{"compound": "HgZn3Te4", "space_group": "Pmn2_1, No. 31", "system": "oxygen interstitial", "method": "the study of a defect in DD-RSH-CAM (with r2SCAN+rVV10's lattice and size correction)", "defect acceptor ionization energy E_A − E_V from DD-RSH-CAM [eV]": 1.33, "distance of the deepest charge transition level from the closer band edge, calculated with DD-RSH-CAM [eV]": 0.76}
{"compound": "Dy2O3", "space_group": "Ia-3", "method": "HSE", "remark": "4f levels left out", "theoretical energy band gap [eV]": 5.48, "measured": "band gap = 4.8 eV"}
{"compound": "Sc6WO12", "space_group": "R-3", "method": "r2SCAN+rVV10", "formation enthalpy [eV per atom]": -3.62, "measured": "formation enthalpy = -6577.2 kJ/mol"}
{"compound": "Ir2Pd", "space_group": "P-3m1", "system": "(0001) surface", "method": "r²SCAN", "surface energy [J m-2]": 1.93}